With r²SCAN+rVV10, we obtain for ZrCp(NMe2)3 adsorbed on bare Pd(111) (coverage 0.95 per nm², intact) (remark: this method missed its lab check) an adsorption energy (negative if bound) of -3.33 eV.
With r²SCAN+rVV10//rev-vdW-DF2, we obtain for the reaction Al(dmap)(CH3)2* → Al(CH3)2* + dmap* on Ni(111) (dmap: 1-dimethylamino-2-propoxide) (remark: this method puts whole depositions too far uphill; a pose with a barely broken bond is lower) a reaction energy (each species adsorbed separately) of -0.28 eV.
Calculations on the isolated neutral Os–Ir diatomic system (lowest electronic state found, relative to the separate atoms) with scalar-relativistic PBE0 (remark: not checked against measurements) yield an interaction energy (1 Å apart) of 299.2 eV.
Calculations on an ordered monolayer of the sulfonic acid C18H38O3S (R-SO3H → RSO3* + ½ H2, R = octadecyl) on Ir(111) (clean surface) (5.24 molecules per nm², 1 per cell) with r²SCAN+rVV10 on rev-vdW-DF2 geometries (remark: not checked against measurements) yield a work function of the uncoated surface of 5.64 eV.
With r²SCAN, we obtain for zirconium nitride (Fm3̄m) (under a constant hydrostatic tension of 2 GPa, in tension along [111], other stresses relaxed, stress and strain counted from the hydrostatic state) (remark: past the first instability in r2SCAN) a transverse strain (along [1-10], at 50% tensile strain) of -4.5 %.
With rev-vdW-DF2, we obtain for Sn(NMe2)4 adsorbed on bare θ-TaN(0001), ending in Ta (coverage 1.12 per nm², intact) (remark: the surface is metastable, as it has a lower form; at best metastable, as a reacted form is lower in r2SCAN+rVV10) a shortest bond from adsorbate H to surface Ta of 2.29 Å.
Calculations on CH₂(ad) on a Ru(0001) slab preloaded with 2.5 acac ligands per nm² (1.59 nm² cell, acac: acetylacetonate) with r²SCAN+rVV10//rev-vdW-DF2 (remark: the same calculation in rev-vdW-DF2 missed its lab check on clean surfaces; the clean surface's cell may differ in width) yield a change in adsorption energy from the clean surface (positive if weaker) of 0.18 eV.
With harmonic transition-state theory on RPBE//rev-vdW-DF2, we obtain for the reaction Al(iPr-amd)I* → Al(iPr-amd)* + I* on Al-terminated Ni2Al3(10-11) (iPr-amd: N,N'-diisopropylacetamidinate) a log10 of the forward rate constant in s⁻¹ (200 °C) of 13.0, a log10 of the forward rate constant in s⁻¹ (300 °C) of 13.1, a log10 of the forward rate constant in s⁻¹ (400 °C) of 13.1 and a log10 of the backward rate constant in s⁻¹ (300 °C, per site at unit coverages) of 11.7.